| Crystal | Space group | System | Method | Result |
|---|---|---|---|---|
| C6H12Li2O12S2 | P-1 | - | r2SCAN+rVV10 and r2SCAN | position of the strongest infrared absorption band 3084 1/cm; intensity of the strongest IR band 5200 km/mol; total infrared intensity 25064 km/mol; highest polar longitudinal optical phonon frequency 3703 1/cm |
| Ba₃MgTa₂O₉ (barium magnesium tantalum oxide) | P3̄m1 | hole carriers | HSE06 + spin-orbit coupling | absolute Seebeck coefficient S(T = 900 K) at doping level N = 1e+18 cm⁻³ 838 μV/K; absolute Seebeck coefficient S(T = 900 K) at doping level N = 1e+19 cm⁻³ 639 μV/K; absolute Seebeck coefficient S(T = 900 K) at doping level N = 1e+20 cm⁻³ 441 μV/K; absolute Seebeck coefficient S(T = 900 K) at doping level N = 1e+21 cm⁻³ 243 μV/K |